Calculated properties

| Compound | Case | Method | Remark | Cl–S bond length [Å] | z coordinate relative to the highest non-hydrogen atom of the slab without adsorbate [Å] |
|---|---|---|---|---|---|
| Si(100)-(2×1), with one OH and one H on each dimer, and every OH on the same side of the row | Cl atom (in Cl2S, which has no bond to the surface; bonded to S; one of 2 alike) of reacted SOCl2 (split into Cl2S (with no bond to the surface) and O (on Si)), coverage 0.85 per nm² | r²SCAN+rVV10 | the surface is metastable, as it has a lower form; other products may be lower | 2.03 | 2.4 |